formula	space group	method	calculated min. direct gap [eV]
Ag₃I₂Br	P6̄m2	hybrid DFT (HSE06)	1.569